DFT results

GGA-PBEsol predicts that Y4P2TeSe [C2/m] has a calculated band gap of 0.00 eV.
r2SCAN meta-GGA gives neutral arsenic on the silicon site (As(Si)) in As2Nb5Si [C2/c] (32-site supercell) a mean outward shift of the defect site's first shell of neighbours of 0.033 Å and a largest shift of a host atom of 0.068 Å.